{"compound": "Zr3GeO8 (001) (I-42m) on niobium nitride (100) (Fm-3m)", "method": "r2SCAN+rVV10", "remark": "this method missed its lab check", "bulk static dielectric constant of the film material along the film normal": 15.7, "bulk-crystal electronic permittivity of the film material in the film's out-of-plane direction": 4.56}
{"compound": "diiridium phosphide (111) (Fm-3m) on tungsten diselenide (0001) (P63/mmc)", "method": "r2SCAN+rVV10", "shortest distance across the interface [Å]": 2.61, "interface dipole barrier [eV]": 0.57}
{"compound": "Ag2BaSnS4 (001) (I222) on neodymium orthoborate (101) (Pnma)", "method": "r2SCAN+rVV10", "work of separation per unit area [J m⁻²]": 0.69, "shortest distance across the interface [Å]": 2.55, "interface dipole barrier [eV]": 1.10}
{"compound": "potassium telluride (111) (Fm-3m) on Ba2ZrS4 (001) (I4/mmm)", "method": "r2SCAN+rVV10", "work of separation per unit area [J m⁻²]": 0.39, "shortest distance across the interface [Å]": 2.97, "interface dipole barrier [eV]": -0.97}
{"compound": "yttrium disilicide (10-10) (P6/mmm) on silicon carbide (110) (F-43m)", "method": "r2SCAN+rVV10", "remark": "this method failed a lab check: work of separation", "work of separation per unit area [J m⁻²]": 2.32}
{"compound": "lanthanum dihydride on top of β-Ga2O3 (100)", "method": "r2SCAN with HSE06 band edges", "remark": "this method failed its lab check", "electron Schottky barrier [eV]": -0.01, "hole Schottky barrier [eV]": 4.19}
{"compound": "a-Ti0.8Si0.2O1.71N0.19 in contact with 4H-SiC", "method": "r2SCAN with hybrid band edges", "remark": "a learned potential made the glass", "valence band offset (barrier for holes from the semiconductor into the insulator) [eV]": 1.751}
{"compound": "cadmium telluride (110) (F-43m)/cadmium selenide (10-10) (P63mc) interface", "method": "r2SCAN+rVV10 with HSE06 band edges", "valence band offset ΔE_v (positive if lower in the substrate) [eV]": 0.46, "conduction band offset ΔE_c (positive if lower in the substrate) [eV]": 0.29}
{"compound": "gold (100) (Fm-3m) on indium antimonide (100) (F-43m)", "method": "r2SCAN+rVV10", "shortest distance across the interface [Å]": 2.70, "interface dipole barrier [eV]": 0.17}
{"compound": "Fd-3m Ge(100) on I4mm BaSrTi2O6(110) [perovskite (100)]", "method": "r2SCAN+rVV10", "work of separation per unit area [J m⁻²]": 0.98, "shortest distance across the interface [Å]": 1.99, "interface dipole barrier [eV]": 0.45}
{"compound": "I-42d ZnGeAs2(100) on P-4m2 Si3Ge(110) [diamond structure (100)], fit 3", "method": "r2SCAN+rVV10", "minimum film–substrate interatomic distance [Å]": 2.32}
{"compound": "scandium on top of gallium antimonide (110)", "method": "r2SCAN meta-GGA", "specific interface energy γ_i [J m⁻²]": -2.24}
{"compound": "Sc-for-Ni substitution at the NiSi/Si interface, NiSi(001) ∥ Si(001)", "system": "2D concentration of 1.12×10¹⁴ atoms per cm²", "method": "r2SCAN meta-GGA", "remark": "another sort of site lies lower; a nearly equal site gives another shift; an idealized interface; this method failed its lab check", "Δφ_Bn, doped minus clean interface [eV]": -0.24}
{"compound": "Ge in place of Si at the interface of NiSi2(001) on Si(001)", "system": "1.69×10¹⁴ per cm²", "method": "r2SCAN meta-GGA", "remark": "an idealized interface; this method failed its lab check", "barrier height for electrons (Φ_B,n) [eV]": 0.21, "SBH for holes [eV]": 0.57}
{"compound": "Co2AlSi2 (11-20) (P-3m1) on rubidium azide (001) (I4/mcm)", "method": "r2SCAN+rVV10", "shortest distance across the interface [Å]": 1.71, "interface dipole barrier [eV]": 0.69}
{"compound": "molybdenum disilicide on top of gallium antimonide (100)", "method": "r2SCAN with HSE06 band edges", "remark": "this method failed a lab check: a barrier's change between two contacts on one III–V crystal; this method failed a lab check: a barrier's change between two nitrides or other such compounds on Si or Ge", "electron Schottky barrier [eV]": 0.52, "hole Schottky barrier [eV]": 0.02}
{"compound": "TiGe2(010)/Ge(001) interface", "method": "r2SCAN meta-GGA", "remark": "an idealized interface; this method failed its lab check", "barrier height for electrons (Φ_B,n) [eV]": 0.32, "SBH for holes [eV]": 0.03}
{"compound": "Pd3B on top of 6H-SiC (000-1)", "method": "r2SCAN with HSE06 band edges", "remark": "this method failed its lab check", "electron Schottky barrier [eV]": 1.27, "hole Schottky barrier [eV]": 1.64}
{"compound": "monolayer α-In2Se3 (octahedral In down) on Ru(10-10)", "method": "r2SCAN+rVV10", "remark": "the sheet didn't stay whole", "work of separation without relaxation [J m⁻²]": 3.775, "height of the monolayer above the substrate surface [Å]": 1.828, "contact work function [eV]": 4.847, "vacuum-level shift ΔE_vac upon sheet adsorption [eV]": -0.375}
{"compound": "InGaP2 (100) (P-4m2) [zincblende (110)] on silicon nitride (10-10) (P63/m)", "method": "r2SCAN+rVV10", "work of separation per unit area [J m⁻²]": 1.71, "shortest distance across the interface [Å]": 1.88, "interface dipole barrier [eV]": -1.21}
{"compound": "platinum (111) (Fm-3m) on ZnPdF6 (01-12) (R-3)", "method": "r2SCAN+rVV10", "remark": "this method failed a lab check: work of separation", "work of separation per unit area [J m⁻²]": 0.80}
{"compound": "diplatinum silicide (112) (I4/mmm) on neodymium monosulfide (100) (Fm-3m)", "method": "r2SCAN+rVV10", "work of separation per unit area [J m⁻²]": 1.91, "shortest distance across the interface [Å]": 2.97, "contact potential difference Φ(film) − Φ(substrate) [eV]": 2.91}
{"compound": "film of bismuth (0001) on dinickel boride (101) (CuAl2 structure)", "method": "r2SCAN+rVV10", "interface separation energy [J m⁻²]": 1.93, "work of adhesion (limited to the metal's work of cohesion) [J m⁻²]": 0.62, "equilibrium wetting angle θ_eq [deg]": 0, "interfacial spacing d [Å]": 1.48}
{"compound": "lead telluride (100) (Fm-3m) on AlInAs2 (100) (P-4m2) [zincblende (110)]", "method": "r2SCAN+rVV10", "work of separation per unit area [J m⁻²]": 0.54, "shortest distance across the interface [Å]": 2.65, "interface dipole barrier [eV]": -0.70}